Simulation summary

1. bare Ru(0001), reaction Al(iBu)3 → C12H26Al* + H* (by C-H scission; Al(iBu)3 = triisobutylaluminium) at a full inhibitor layer of aniline (bound by aniline → C6H6N* + ½ H2; 1.9 per nm²), 1.57 nm² cell: r²SCAN+rVV10 Bader charge of the reacting Ru atom at the transition state 0.06 e, Bader charge of the reacting C atom at the transition state -0.15 e, Bader charge of the reacting H atom at the transition state -0.02 e